Simulation summary

When a neutral hydrogen interstitial in monoclinic HfSnGe₂O₈ (C2) (24-atom cell, from the pure elements) is calculated with MACE-MPA-0 (machine-learned potential), the formation energy is 0.2 eV.